Computed values

Q: What does PBEsol give for Rb3RhH6 in Fm-3m, cubic?
A: The electron effective mass is 0.53 electron masses.